DFT results

CuPtZrHf in Amm2, #38 was studied in r²SCAN, where its average atomic basin volume of hafnium from Bader analysis equals 14.3 Å^3, its average atomic basin volume of zirconium from Bader analysis equals 14.7 Å^3, its average atomic basin volume of platinum from Bader analysis equals 25.1 Å^3 and its average atomic basin volume of copper from Bader analysis equals 18.6 Å^3.